DFT results

formula & space group & case & theory & remark & result \\
\hline
p(2×2) asymmetric-dimer reconstruction of clean Ge(100) & - & Cl atom (bonded to Ge of the surface; one of 2 alike) of reacted Cl2 (split into 2 × Cl (on Ge)), at a coverage of 0.78/nm² & r2SCAN ΔSCF on r2SCAN+rVV10 geometries & not checked against measurements; other products may be lower & core-level Cl 2p3/2 binding-energy shift (relative to Cl bonded to Cl in gaseous Cl2) -4.84 eV; initial-state part of the Cl 2p3/2 shift (relative to Cl bonded to Cl in gaseous Cl2) -2.02 eV; final-state (screening) part of the Cl 2p3/2 shift (relative to Cl bonded to Cl in gaseous Cl2) -2.82 eV \\
free-standing (001) slab of monoclinic (P21/c) HfO$_{2}$ with 2 cation layers & - & adsorbate-free & r2SCAN+rVV10 & not checked against measurements; it may have no barrier to the lower form; only metastable & surface stress along the cell's 5.09 Å edge (positive if tensile) 2.33 N/m; surface stress perpendicular to the cell's 5.09 Å edge (positive if tensile) 1.54 N/m; magnitude of the shear surface stress along the cell's 5.09 Å edge 1.50 N/m \\
α-quartz SiO2 & P3221 & interstitial Pt, charge +1, spin 1/2, about C2 symmetry, nucleus: O with 2 Si at 1.61 to 1.62 Å, 3.28 Å from the atom with the most spin, mean of 2 alike & r2SCAN on HSE06 geometries & - & quadrupole coupling eQVzz/h of ¹⁷O -5.32 MHz; net spin on the atom (in its Voronoi cell) 0.002 electrons \\
perovskite-phase SrTiO$_{3}$ & - & (110) film at -2% biaxial strain, space group Imma, pseudocubic axes a ≤ b, single domain at 0 K and fixed strain & LDA & the same calculation in r2SCAN+rVV10 missed its lab check; functionals disagree over twofold along one direction; functionals disagree on whether it's polar; omits the quantum motion that keeps real SrTiO3 non-polar & lowest principal static permittivity 101; middle principal static permittivity 420; highest principal static permittivity 431 \\
a-In–Ga–Zn–O with cation ratio In:Ga:Zn = 2:1:1 & - & O atom (neighbours Ga at 1.92 Å (which has 6 O), In at 2.01 Å (5 O), In at 2.06 Å (4 O); 3.33 Å from the defect) at an O vacancy holding one H (charge -1; as H on metal; the missing O was bonded to 3 In and 1 Zn; nearest metals Zn at 1.9 Å, In at 2.2 Å, In at 2.2 Å, In at 2.8 Å and Zn at 3.5 Å) & LAK on r2SCAN geometries & such values missed their lab check; a learned potential made the glass; it may ionize in a larger cell; metals trap two of the electrons, and in HSE06 such forms are almost never as stable as charge +1 & quadrupole coupling C_Q of ¹⁷O 3.89 MHz; field-gradient asymmetry η 0.59 \\
PF3 adsorbed on Rh(111) & - & - & optB88-vdW//rev-vdW-DF2 & the same calculation in rev-vdW-DF2 missed its lab check & adsorption energy (negative if bound) -1.81 eV; formation energy (against HF(g), PH3(g) and H2(g)) -3.35 eV \\
gaseous SiFClBr & - & name: bromochlorofluorosilyl radical & PBE0-D3(BJ)//ωB97X-D3(BJ) & not checked against measurements & vertical ionization energy 9.38 eV; vertical electron affinity 1.82 eV; adiabatic electron affinity 2.77 eV; anion vertical detachment energy 3.57 eV \\
LaCl$_{2}$⁺ formation from gas-phase LaHCl$_{2}$ (e⁻ + LaHCl$_{2}$ → LaCl$_{2}$⁺ + H + 2e⁻) & - & - & B2GP-PLYP-D3(BJ)//ωB97X-D3(BJ) & not checked against measurements & thermochemical threshold energy at 0 K 8.68 eV \\
(21$\bar{3}$2) twin boundary in hcp ruthenium & - & - & RPBE & not checked against measurements & work of separation 4.11 J/m² \\
the aqueous cleavage of the Hf-O bond of Hf(OH)3-OAl(OH)2(H2O) (a cluster model of doped or mixed HfO2) by water & - & 3 further explicit waters, in pure water, hydrolysis & ωB97M-V/SMD//B3LYP-D4 & this method missed its lab check; the metal has fewer neighbors than in many solids, so may react far more easily than its film; the metal may hold too few waters; ωB97M-V's barriers on metals are below measured ones; forms with a further bridge, which can be much lower, were left out & Gibbs energy barrier at 25 °C (largest rise from the reactants or any minimum reached first) 64.4 kJ/mol; log10 of the Eyring rate per bond in s⁻¹ (25 °C, in pure water) 1.5 \\
amorphous InGaZnO$_{4}$ generated with a cooling rate of 3 K/ps & - & O atom (bonded to 2 Ga and 1 Zn; 3.78 Å from the defect) at an O vacancy (charge +2; the missing O was bonded to 1 In, 1 Ga and 2 Zn; nearest metals Ga at 1.9 Å, In at 2.1 Å, Zn at 2.5 Å, Zn at 2.5 Å and In at 3.7 Å) & LAK on r2SCAN geometries & such values missed their lab check; a learned potential made the glass & quadrupole coupling C_Q of ¹⁷O 5.14 MHz \\
adsorbed Si(CH$_{3}$)$_{3}$(OC(CF$_{3}$)(CHC(CF$_{3}$)(O))) on iridium (111) & - & - & optB88-vdW//rev-vdW-DF2 & the same calculation in rev-vdW-DF2 missed its lab check & adsorption energy (negative if bound) -2.15 eV; formation energy (against CH4(g), SiH4(g), H2O(g), HF(g) and H2(g)) 7.42 eV \\
a-In–Ga–Zn–O with cation ratio In:Ga:Zn = 4:2:3 & - & Zn atom (bonded to 4 O; 2.97 Å from the defect) at an O vacancy (charge +2; the missing O was bonded to 1 In, 1 Ga and 1 Zn; nearest metals Zn at 2.1 Å, Ga at 2.4 Å, In at 2.5 Å, In at 3.0 Å and Zn at 3.0 Å) & r²SCAN & such values missed their lab check; a learned potential made the glass & quadrupole coupling C_Q of ⁶⁷Zn 27.1 MHz; field-gradient asymmetry η 0.66 \\
otherwise H-covered Si(001)-2×1 & - & reaction Si2H6(g) → Si2H5* + H* (dissociative adsorption) at the two atoms of one dimer (bare Si and bare Si), 2.36 nm² cell & transition-state theory on HSE06-D3(BJ)//r2SCAN+rVV10 with a CCSD(T) cluster correction & r2SCAN+rVV10 missed its lab check on barriers & log10 of the rate constant of crossing the barrier in s⁻¹ (from the adsorbed state, 800 °C) 11.1; log10 of the rate constant of crossing the barrier in s⁻¹ (from the adsorbed state, 1000 °C) 11.3 \\
reaction Ni(CO)* → Ni* + CO* on Ni/Si-terminated NiSi(111) precovered with 13.0 Si per nm² & - & periodic surface cell of 1.16 square nanometres & harmonic transition-state theory on rev-vdW-DF2 & this method missed its lab check on clean surfaces' barriers; only an estimate, as no saddle converged & log10 of the forward rate constant in s⁻¹ (200 °C) -4.0; log10 of the forward rate constant in s⁻¹ (300 °C) -1.1; log10 of the forward rate constant in s⁻¹ (400 °C) 0.8; log10 of the backward rate constant in s⁻¹ (300 °C, per site at unit coverages) 8.4 \\
reaction RuF* → Ru* + F* on Ru/Si-terminated CsCl-type RuSi(110) & - & - & rev-vdW-DF2 & this method missed its lab check & activation barrier from the adsorbed reactant 0.77 eV \\
MgF2(110) & - & reaction Mg* + F* + Si(CH3)3(OCH3)(g) → Mg(OCH3)* + SiF(CH3)3(g) at a top Mg atom (originally bonded to 5 F), 1.58 nm² cell & HSE06-D3(BJ)//r2SCAN+rVV10 & not checked against measurements & reaction energy of the ligand's uptake 0.08 eV \\
a-In–Ga–Zn–O with cation ratio In:Ga:Zn = 1:3:2 & - & O atom (bonded to 1 In, 1 Ga and 1 Zn at 1.81 to 2.10 Å), non-defective cell, melt-quench realization 5 & r²SCAN & such values missed their lab check; a learned potential made the glass & quadrupole coupling C_Q of ¹⁷O 4.39 MHz; field-gradient asymmetry η 0.51 \\
an isolated pair of neutral Mg and Mn atoms & - & lowest electronic state found, head-on collision, by centre-of-mass energy & scalar-relativistic MP2 & not checked against measurements & distance of closest approach (at 300 eV) 0.637 Å; distance of closest approach (at 1000 eV) 0.4243 Å; distance of closest approach (at 3000 eV) 0.277 Å \\
gas-phase reaction CH2CCHC(CH2)OH → CH2C(OH)CHCCH + H & - & - & a collision-limit estimate on ωB97M(2)//PBE0-D3(BJ) with Lindemann falloff & not checked against measurements & log10 of an upper bound on the rate constant in s⁻¹ (300 °C, in 100 Pa of N2) -14.8 \\
neutral Br atom interacting with a neutral Rb atom in vacuum & - & lowest electronic state obtained, classical binary collision, repulsive part of the potential only, energy in the centre-of-mass frame & scalar-relativistic MP2 & not checked against measurements & momentum-transfer cross section (at 100 eV) 4.93 Å²; momentum-transfer cross section (at 300 eV) 2.90 Å²; momentum-transfer cross section (at 1000 eV) 1.50 Å² \\
gas-phase reaction TaCl4(OH) → TaCl3(OH) + Cl & - & - & a collision-limit estimate on ωB97M(2)//PBE0-D3(BJ) & not checked against measurements & log10 of an upper bound on the high-pressure rate constant in s⁻¹ (200 °C) -23.6; log10 of an upper bound on the high-pressure rate constant in s⁻¹ (300 °C) -16.5; log10 of an upper bound on the high-pressure rate constant in s⁻¹ (400 °C) -11.4 \\
non-polar orthorhombic (Pbcn) HfO2 with In on 6.25% of the cation sites and Ta on 6.25% of the cation sites & - & stress-free, one quasi-random Hf28In2Ta2O64 cell & r²SCAN & not checked against measurements & energy relative to the polar Pca21 phase 2.6 meV per formula unit \\
BuNH2 adsorbed on 4H-SiC(0001), with one OH on each top Si atom & - & 1.02 intact molecules per nm² & HSE06-D3//r2SCAN+rVV10 & not checked against measurements; an idealized termination & adsorption energy (negative if bound) -0.73 eV \\
amorphous In-Ga-Zn oxide (In:Ga:Zn = 1:3:6) & - & Ga atom (bonded to 4 O; 2.88 Å from the defect) at interstitial H (charge +1; as a hydroxyl; nearest metals Zn at 2.4 Å, Zn at 2.5 Å, Zn at 2.7 Å, Ga at 2.9 Å and In at 2.9 Å) & LAK on r2SCAN geometries & such values missed their lab check; a learned potential made the glass; the sign means little, as η is near 1 & quadrupole coupling C_Q of ⁷¹Ga -16.7 MHz \\
neutral O atom interacting with a neutral As atom in vacuum & - & head-on approach along the lowest potential curve found, at the stated c.m. energy & scalar-relativistic ωB97M-V & not checked against measurements & distance of closest approach (at 1000 eV) 0.4039 Å; distance of closest approach (at 3000 eV) 0.2594 Å \\
amorphous ternary oxide containing indium and zinc in a mole ratio of 1 to 2 & - & In atom (with a share of the trapped electrons; neighbours O at 2.10, 2.30 and 2.33 Å; nearest metal Zn at 2.58 Å; 3.13 Å from the defect) at interstitial H (charge -1; as a hydroxyl; nearest metals Zn at 2.3 Å, Zn at 2.4 Å, Zn at 2.5 Å, In at 2.8 Å and Zn at 3.0 Å) & LAK ΔSCF on r2SCAN geometries & not checked against measurements; a learned potential made the glass; metals trap two of the electrons, and in HSE06 such forms are almost never as stable as charge +1; without the cell's charged background, about 0.2 eV higher per unit of positive charge & core-level In 3d binding-energy shift (relative to its element's mean in the defect-free film) 0.02 eV \\
gaseous [InBr3]2 & - & - & PBE0-D3(BJ) & - & shortest In-Br distance (centre to ligand) 2.438 Å; longest In-Br distance (centre to ligand) 2.648 Å; intrinsic atomic orbital charge on the central In 0.73 e; Bader charge on the central In 1.45 e; distance between the two central atoms 3.713 Å \\
HfO$_{2}$ (Pca2₁) doped with Ti at 12.5% of the cation sublattice & - & coherently strained (001) film, -2% biaxial, disorder represented by one Hf$_{28}$Ti$_{4}$O$_{64}$ quasirandom cell, single ferroelectric domain, 1-axis long, 3-axis parallel to the fluorite-referenced polarization & LDA & not checked against measurements & piezoelectric constant e33 -0.79 C/m²; piezoelectric constant e31 -0.92 C/m²; piezoelectric constant e32 -1.56 C/m²; piezoelectric constant e15 -0.05 C/m²; piezoelectric constant e24 0.96 C/m² \\
N(CH$_{3}$)$_{2}$(ads) → CH$_{3}$NCH$_{2}$(ads) + H(ads) on the Mo(110) surface & - & - & rev-vdW-DF2 & this method missed its lab check & activation barrier from the adsorbed reactant 0.67 eV \\
polar orthorhombic (Pca21) Hf$_{0.5}$Zr$_{0.5}$O$_{2}$ with Sc on 6.25% of the cation sites and Ta on 6.25% of the cation sites & - & no applied stress, one quasirandom Hf$_{14}$Zr$_{14}$Sc$_{2}$Ta$_{2}$O$_{64}$ supercell, single-domain homogeneous reversal by way of the T phase (P4_2/nmc) & r2SCAN+rVV10 & - & volume per cation site (at the transition state) 33.38 Å³; theoretical band gap (at the transition state) 4.4 eV \\
amorphous In-Zn oxide (In:Zn = 2:1) & - & In atom (bonded to 4 O; to 5 O without the defect; 2.13 Å from the defect) at an O vacancy (charge 0; the missing O was bonded to 3 In; nearest metals In at 1.4 Å, In at 2.1 Å, In at 2.4 Å, In at 3.3 Å and In at 3.3 Å) & HSE06 on r2SCAN geometries & such values missed their lab check, which had only other elements; a learned potential made the glass; the sign means little, as η is near 1 & quadrupole coupling C_Q of ¹¹⁵In -140 MHz \\